clean niobium (110) surface, reaction SiH2Cl2 → SiH2Cl* + Cl* (dissociative adsorption), 1.23 nm² cell; RPBE//r²SCAN+rVV10 (remark: not checked against measurements); reaction energy ΔE, separated reactants → product, at the most favorable site found -2.53 eV